* rhombohedral Sc₂AsSb in R3̄m: PET-OMat-S (machine-learned potential) (remark: without LO-TO splitting) ω_max(Γ) 245 1/cm
* monoclinic Mg₅In₂Sn₂ in C2/m: PET-MAD-S 1.6 (machine-learned potential) (remark: without LO-TO splitting) ω_max(Γ) 257 1/cm
* La2Ni2Ga in P4/mbm: GGA-PBEsol (remark: without LO-TO splitting) ω_max(Γ) 170 1/cm
* MnFe3Co in Cm: r²SCAN (remark: doubtful; without LO-TO splitting) ω_max(Γ) 285 1/cm
* hexagonal TiTaAlN in P6̄m2: MACE-MPA-0 (machine-learned potential) (remark: without LO-TO splitting) ω_max(Γ) 505 1/cm
* monoclinic TlAuI₆ in C2/m: MACE-MPA-0 (machine-learned potential) (remark: without LO-TO splitting) ω_max(Γ) 176 1/cm
* monoclinic Fe₂Pd₈Ag in C2/m: MACE-MPA-0 (machine-learned potential) (remark: without LO-TO splitting) ω_max(Γ) 203 1/cm
* TiVC in I-4m2: GGA-PBEsol (remark: without LO-TO splitting) ω_max(Γ) 741 1/cm